DFT results

Formula  System  Theory  Remark  Result
amorphous InGaZnO4 of low density (5.24 g/cm³)  Zn atom (with a share of the trapped electrons; neighbours O at 2.01, 2.18 and 2.45 Å; nearest metal Ga at 2.50 Å; 1.44 Å from the defect) at an O vacancy (charge 0; the missing O was bonded to 2 Ga and 1 Zn; nearest metals Zn at 1.4 Å, Ga at 1.7 Å, Ga at 2.8 Å, Ga at 3.6 Å and In at 3.7 Å)  DFT-r2SCAN  not checked against measurements; a learned potential made the glass; with the core hole its sign may differ  initial-state Zn 1s binding energy relative to the average for zinc in the defect-free film 1.10 eV; Zn 1s binding energy shift without final-state effects, relative to the same atom in the absence of the defect 0.89 eV
N_O in amorphous In-Ga-Zn-O (In:Ga:Zn = 3:2:1)  O site originally coordinated by two Ga at 1.88 and 1.89 Å and two In at 2.25 and 2.29 Å  HISS  a learned potential made the glass; not checked against measurements, and a related check on crystals missed; a single hole may be bound too weakly; one site in one model  donor ionization energy (+/0) 1.25 eV; acceptor level (0/−) below E<sub>c</sub> 1.41 eV; donor level (+/0) above E<sub>v</sub> 2.07 eV; acceptor ionization energy (0/−) 1.91 eV
aqueous-phase Ge–H bond breaking induced by HF<sub>2</sub>⁻ in the GeH(SiH<sub>3</sub>)F–H cluster representing SiGe  with 3 extra explicit water molecules and 1 M etchant, via an associative route  ωB97M-V/C-PCM//B3LYP-D4  this method missed its lab check; the change with temperature is unreliable; ωB97M-V's barriers for Ge and SiGe are far above those from measured etch rates  lg(k/s⁻¹) per bond from Eyring theory at 80 °C and c(etchant) = 1 mol/L -6.2
beta-Si<sub>3</sub>N<sub>4</sub>  carbon interstitial defect (C<sub>i</sub>), spin magnetic moments of 0 and 1 μB in charge states +2 and +1, respectively  DFT-r2SCAN  such barriers missed their lab check, and real ones can be far lower  classical h⁺ capture barrier (CCD curve crossing, q<sub>initial</sub> = +1) 0.21 eV; Marcus barrier for hole capture in charge state +1 0.17 eV